DFT results

Formula, Space group, Functional, Remark, Formation energy from the elements [eV atom⁻¹]
TaNi6In, "P4/mmm, tetragonal", LAK, doubtful: it includes the strain energy of another functional's geometry, -0.11
TaIr5, "C2/m, monoclinic", optB86b-vdW, doubtful: it includes the strain energy of another functional's geometry, -0.36
Mn3PtN, P-4m2, r²SCAN, -, -0.68
LaYInAl, "F-43m, cubic", DFT-LDA, -, -0.47
TiTa2CN2, "P-3m1, trigonal", AM05, -, -1.34
Ga4P2AsSb, "P3m1, trigonal", r²SCAN, -, -0.36
ordered Cs0.5Rb0.5S, "Imm2, orthorhombic", rMS-RPBEl, -, -0.94
BaAlP2O8, "P-3m1, trigonal", SCAN+rVV10, -, -2.88
Zr4CoCu, "Cmmm, orthorhombic", MACE-MPA-0 (machine-learned potential), -, -0.16
Zr2PdSi2, "Immm, orthorhombic", r²SCAN+SOC, -, -0.98
HfGe, Fm-3m, r²SCAN-L, -, -0.62
D022 MoNi3, "I4/mmm, tetragonal", RPA@PBEsol, doubtful: it includes the strain energy of another functional's geometry, -0.04